First-principles data

HSE12s gives Mn7CuN2 (manganese copper nitride) (P4/mmm) a calculated bandgap of 0.00 eV.
evGW@r2SCAN gives Cd3Hg2S5 (Imm2) a calculated bandgap of 1.16 eV.
sX-LDA gives FrRb2TaTe4 (francium rubidium tantalum telluride) (P-42c) (33% unlike-species pairs, P222 ordering) a calculated bandgap of 1.70 eV.
HSE06+D3(BJ) gives HfTiVSe6 (hafnium titanium vanadium selenide) (Cm) a calculated bandgap of 0.00 eV.